Computed values

an adatom of H on the Se face on free-standing monolayer MoSSe (Janus 2H) by rev-vdW-DF2 (remark: the same atoms are lower as another defect; not checked against measurements) => binding energy of the free neutral atom to the sheet (positive if bound) 0.63 eV
Y adatom on a freestanding 2H-MoS$_{2}$ monolayer by HSE06 (remark: the same atoms are lower as another defect; not checked against measurements) => binding energy of the free neutral atom to the sheet (positive if bound) 2.04 eV
adatom of H on free-standing puckered monolayer GeSe by HSE06 (remark: not checked against measurements) => binding energy of the free neutral atom to the sheet (positive if bound) 1.17 eV
H adatom on freestanding monolayer 1T-SnSe$_{2}$ by r2SCAN+rVV10 (remark: depends on the cell's size; not checked against measurements) => binding energy of the free neutral atom to the sheet (positive if bound) 1.64 eV
F adatom on freestanding monolayer 1T-HfSe$_{2}$ by HSE06 (remark: depends on the cell's size; not checked against measurements) => binding energy of the free neutral atom to the sheet (positive if bound) 2.60 eV
Cl adatom on a freestanding 2H-MoSe$_{2}$ monolayer by rev-vdW-DF2 (remark: not checked against measurements) => binding energy of the free neutral atom to the sheet (positive if bound) 1.16 eV
H adatom on freestanding monolayer 1T-ZrSe$_{2}$ by rev-vdW-DF2 (remark: depends on the cell's size; not checked against measurements) => binding energy of the free neutral atom to the sheet (positive if bound) 1.64 eV
interstitial S atom inside a free-standing 2H-WS$_{2}$ monolayer at +4% biaxial strain by rev-vdW-DF2 (remark: the same atoms are lower as another defect; not checked against measurements) => binding energy of the free neutral atom to the sheet (positive if bound) -1.26 eV